First-principles data

Sr on Hf's site next to a vacancy of O in HfZrO4 in Pc (polar orthorhombic phase, Hf and Zr in alternate (001) planes, charge -1, spin 1/2, on the O site with 2 Hf and 1 Zr at a mean 2.11 Å, about C1 symmetry, nucleus: Sr with 7 O at 2.33 to 2.89 Å, part of the defect, 3.67 Å from the atom with the most spin) was studied in HSE06 (remark: the isotropic part lacks core polarization), where its ⁸⁷Sr A-tensor principal component with the smallest absolute value equals -51.6 MHz, its intermediate-magnitude principal value of the ⁸⁷Sr hyperfine tensor equals -51.9 MHz and its principal HFCC A(⁸⁷Sr), greatest in magnitude equals -71.4 MHz.